First-principles data

elementary step Ru(cyclo[CCHCHCHCHCH])(ads) → Ru(ads) + cyclo[CCHCHCHCHCH](ads) on the Ru(0001) surface by rev-vdW-DF2 (remark: this method puts whole depositions too far uphill) -> reaction energy at infinite separation of the adsorbed species 0.09 eV
reaction MoCp2Cl* + Al(CH3)3Cl* → Mo(CH3)Cp2Cl* + Al(CH3)2Cl* on Mo(110) by rev-vdW-DF2 (remark: this method puts whole depositions too far uphill; a pose with a barely broken bond is lower) -> reaction energy at infinite separation of the adsorbed species -0.92 eV
amorphous SiO2 with 4.1 OH per nm², reaction [C4H12NSi]* + Mo(PhEt)2 → [C4H12NSi]Mo(PhEt)* + PhEt (Mo(PhEt)2 = bis(ethylbenzene)molybdenum) at a full inhibitor layer of bis(dimethylamino)dimethylsilane (bound by SiMe2(NMe2)2 + H* → SiC4H12N* + C2H7N; 2.1 per nm²), less one molecule per cell,, 1.45 nm² cell by ωB97M-V//r2SCAN+rVV10 (remark: not checked against measurements; one patch of a glass that a learned potential made; the reference layer relaxed to a lower form; the slab has a lower form) -> ΔE_rxn (separated reactants → adsorbed products) 0.95 eV, ΔE, separated reactants → separated products 1.60 eV
the reaction AlClI3* → AlClI2* + I* on Al-terminated γ-TiAl(110) by optB88-vdW//rev-vdW-DF2 (remark: this method puts whole depositions too far uphill; a bond is so stretched that an adsorbate may be little more than its pieces) -> reaction energy at infinite separation of the adsorbed species -0.68 eV
clean W(110), reaction Hhfac → hfac* + H* (by O-H scission; Hhfac = hexafluoroacetylacetone (enol)), 1.13 nm² supercell by r2SCAN+rVV10 (remark: not checked against measurements) -> reaction energy from the separated reactants to the adsorbed products, with the surface annealed -5.21 eV
CHCHCHCCH* → CHCHCHC* + CH* on Si-terminated CoSi2(111) by RPBE//rev-vdW-DF2 (remark: not checked against measurements) -> reaction energy at infinite separation of the adsorbed species 1.55 eV
CF3C(O)CC(CF3)O(a) → CF2C(O)CC(CF3)O(a) + F(a) on the Rh(211) facet by optB88-vdW//rev-vdW-DF2 (remark: not checked against measurements) -> reaction energy at infinite separation of the adsorbed species -0.95 eV
elementary step Ir(C2H4)2(acac)* → Ir(C2H4)2* + acac* over the Ir(111) slab, acac: acetylacetonate by r2SCAN+rVV10//rev-vdW-DF2 (remark: this method puts whole depositions too far uphill) -> reaction energy at infinite separation of the adsorbed species -0.61 eV
Ta(CH3C(CH2)CH3)Br4* → TaBr4* + CH3C(CH2)CH3* on the Al-terminated Al3Ta(110) surface by rev-vdW-DF2 (remark: this method puts whole depositions too far uphill) -> reaction energy at infinite separation of the adsorbed species -0.98 eV
amorphous InGaZnO4, reaction Ga-O + H2 → Ga-H + H-O of one molecule with one Ga-O bond, mean over 3 typical bonds by r2SCAN on r2SCAN+rVV10 geometries (remark: the same calculation in r2SCAN+rVV10 missed its lab check on reaction energies; a learned potential made the glass; the search is unsure in glasses with a metal; reducing the cations instead may be far more favourable; at some sites the attacked bond doesn't fully break) -> energy of the product minus that of the free molecule plus the empty glass 1.05 eV
surface reaction CCHCHCC_ads → CHCHCC_ads + C_ads at the Al/Rh-terminated (110) surface of RhAl by optB88-vdW//rev-vdW-DF2 (remark: not checked against measurements) -> reaction energy at infinite separation of the adsorbed species 1.32 eV
otherwise H-covered 4H-SiC(0001), reaction SiH3* → SiH2* + H* (decomposition of an adsorbed fragment; the group's H moves to a surface Si atom that is two bonds from its site) at two neighbouring top atoms (Si-SiH3 and bare Si), 0.98 nm² cell by HSE06-D3(BJ)//r2SCAN+rVV10 with a ωB97M-V cluster correction (remark: not checked against measurements) -> net energy change on reaction, ΔE -0.24 eV
HBr* + O* → OH* + Br* on an Si-terminated Mo5Si3(110) slab by optB88-vdW//rev-vdW-DF2 (remark: not checked against measurements) -> reaction energy at infinite separation of the adsorbed species -1.29 eV
amorphous RuO2 film on Ru(0001) bearing 3.8 OH/nm² (model of the native oxide on Ru), reaction MoOCl4 → MoOCl3* + Cl*, 1.57 nm² supercell by RPBE//r2SCAN+rVV10 (remark: not checked against measurements; its electronic state is in doubt; one patch of a glass that a learned potential made) -> reaction energy from the separated reactants to the adsorbed products, with the surface annealed 0.13 eV
elementary step Ru(CH3C(O)CC(CH3)O)_ad → Ru_ad + CH3C(O)CC(CH3)O_ad on aluminum-terminated RuAl(100) by rev-vdW-DF2 (remark: this method puts whole depositions too far uphill) -> reaction energy at infinite separation of the adsorbed species -0.36 eV
reaction acac* → CH3C(CH)O* + CH3CO* on Cu(111), acac: acetylacetonate by r2SCAN+rVV10//rev-vdW-DF2 (remark: not checked against measurements) -> reaction energy at infinite separation of the adsorbed species 1.03 eV